| crystal | space group | functional | surface energy per unit area [J/m²] |
|---|---|---|---|
| Ba2GeTe2Se2(011) | P2_1/m, No. 11 | r2SCAN+rVV10 | 0.33 |
| Ti10SrK2O22(111) | Cm, No. 8 | r2SCAN meta-GGA | 0.99 |
| Sn7Rh12Sr2(11-20) | P-6, No. 174 | DFT (PBEsol) | 1.47 |
| Y3GeTe2(001) | Immm, No. 71 | r2SCAN+rVV10 | 0.77 |